Compound & Space group & System & Functional & Remark & Result \\
\hline
Pb2MoZrHf2 & C2/m & neutral zirconium-site vacancy, supercell of 36 atoms & PW91 & - & electronic DOS in a window of about ±0.4 eV centered on the Fermi energy 0.627 states/eV per atom \\
Sn3Ge5CSi3 & P3m1 & - & DFT (LDA) & - & electronic DOS in a window of about ±0.4 eV centered on the Fermi energy 0.083 states/eV per atom \\
BiRuO3 & R3c & Cd substituting for Bi, 1 in 6 & DFT-PBE & - & electronic DOS in a window of about ±0.4 eV centered on the Fermi energy 0.619 states/eV per atom \\
NbSiC2 & P3m1 & antimony dopant on a silicon site (site 1 of 3), substitution level 1/9 & DFT-r2SCAN & - & electronic DOS in a window of about ±0.4 eV centered on the Fermi energy 0.337 states/eV per atom \\
AuMg5 & R32 & platinum dopant on a gold site, substitution level 1/4 & DFT-r2SCAN & doubtful & electronic DOS in a window of about ±0.4 eV centered on the Fermi energy 0.322 states/eV per atom \\
MgCu2-type V2Zr & - & neutral vanadium-site vacancy, supercell of 24 atoms & DFT-PBEsol & doubtful & electronic DOS in a window of about ±0.4 eV centered on the Fermi energy 1.635 states/eV per atom \\
cubic potassium hexafluorochromate(IV) & - & - & revPBE & doubtful & electronic DOS in a window of about ±0.4 eV centered on the Fermi energy 0.423 states/eV per atom; electron spin polarization in an energy window around EF 100 % \\
ZrCo2Si2 & I4/mmm & - & DFT-PBE & - & electronic DOS in a window of about ±0.4 eV centered on the Fermi energy 0.573 states/eV per atom \\
CoFeSr2O6 & Fm-3m & neutral iron antisite on the cobalt site, supercell of 40 atoms & DFT (LDA) & - & electronic DOS in a window of about ±0.4 eV centered on the Fermi energy 0.330 states/eV per atom; electron spin polarization in an energy window around EF -44.95 %; maximum site-projected spin moment 2.429 Bohr magnetons \\
PtSSe & P2/m & antimony dopant on a selenium site, dopant: Sb, 25% & optB88-vdW & - & electronic DOS in a window of about ±0.4 eV centered on the Fermi energy 0.234 states/eV per atom \\
TlBPAs & R3m & germanium dopant on an arsenic site, dopant: Ge, 14.3% & DFT-PBE & - & electronic DOS in a window of about ±0.4 eV centered on the Fermi energy 0.169 states/eV per atom \\
InLi3 & Fm-3m & manganese dopant on a lithium site (next to 8 Li), substitution level 1/24 & vdW-DF-cx & - & electronic DOS in a window of about ±0.4 eV centered on the Fermi energy 0.395 states/eV per atom; electron spin polarization in an energy window around EF -5.68 %; net spin magnetic moment per cell 3.345 Bohr magnetons; maximum site-projected spin moment 3.929 Bohr magnetons \\